low-density amorphous InGaZnO4 (4.75 g/cm³), Ga atom (bonded to 4 O at 1.80 to 1.86 Å), pristine, quenched model 6 by LAK on r2SCAN geometries (remark: such values missed their lab check; a learned potential made the glass) => ⁷¹Ga C_Q 15.3 MHz